| formula | space group | theory | electron-phonon contribution to the band gap temperature coefficient at room temperature (fixed lattice) [meV/K] | zero-point vibrational correction to the bandgap without lattice expansion [meV] | vibrational correction to the static bandgap at room temperature without lattice expansion [meV] |
|---|---|---|---|---|---|
| β-MoMgO4 | C2/m, monoclinic | DFT (r2SCAN) | -1.21 | -795 | -1003 |